La<sub>2</sub>ZnNiO<sub>6</sub> in R-3
functional: r2SCAN+U
misfit strain for the best symmetry-preserving match to sapphire(0001): 10.2 %
MCIA on α-Al₂O₃(0001) (mismatch ≤ 2%): 190 Å²
ε<sub>misfit</sub> for the best simple lattice match to Co(0001) without symmetry breaking: 10.2 %
misfit strain for the best simple match to sapphire(0001): 10.2 %

NiGeTeO<sub>6</sub> in P312
functional: r2SCAN+U
misfit strain for the best symmetry-preserving match to sapphire(0001): 0.60 %
MCIA on α-Al₂O₃(0001) (mismatch ≤ 2%): 21 Å²
ε<sub>misfit</sub> for the best simple lattice match to Co(0001) without symmetry breaking: 0.6 %
misfit strain for the best simple match to sapphire(0001): 0.60 %

CaNi<sub>4</sub>O<sub>8</sub> in R-3m
functional: r2SCAN+U
misfit strain for the best symmetry-preserving match to sapphire(0001): 12.7 %
MCIA on α-Al₂O₃(0001) (mismatch ≤ 2%): 74 Å²
ε<sub>misfit</sub> for the best simple lattice match to Co(0001) without symmetry breaking: 12.7 %
misfit strain for the best simple match to sapphire(0001): 12.7 %